Calculated properties

formula & space group & functional & unit cell dimension a [Å] & lattice constant b [Å] & cell parameter along the c axis [Å] \\
\hline
SrMgAu2Ge2 & C2/m, No. 12 & r²SCAN & 7.700 & 4.447 & 7.423 \\